Computed values

fluorinated (110) surface of rutile SnO2 bearing 9.3 F atoms per nm², top Sn atom (originally bonded to 5 O and 1 F) carrying 1 PMe3, in-plane supercell area: 1.29 nm2 by r2SCAN+rVV10 (remark: a state may be metastable; sensitive to the slab's thickness) → Bader charge of the Sn atom 2.40 e, total Bader charge of the ligands 0.52 e, outward displacement of the Sn atom 0.15 Å, length of the Sn atom's shortest bond to the surface 2.08 Å, number of the Sn atom's remaining bonds to the surface 5